We ran r²SCAN+rVV10 on a shorted FeCAP made of (001)-oriented Pca21 ZrO2 and Mo(110) electrodes (8 cation planes thick, bcc Mo strained to fit the film, abrupt single-domain model, polarization counted from cubic fluorite, with 1 O removed for each outermost cation at its top interface, polarized toward the top interface, planes counted from the interface that the polarization points away from) (remark: not checked against measurements) and found that its out-of-plane polar off-centering of cations relative to anions in cation plane 2 is 0.21 Å, its out-of-plane polar off-centering of cations relative to anions in cation plane 3 is 0.23 Å, its out-of-plane polar off-centering of cations relative to anions in cation plane 4 is 0.23 Å, its out-of-plane polar off-centering of cations relative to anions in cation plane 5 is 0.23 Å, its out-of-plane polar off-centering of cations relative to anions in cation plane 6 is 0.23 Å and its out-of-plane polar off-centering of cations relative to anions in cation plane 7 is 0.22 Å.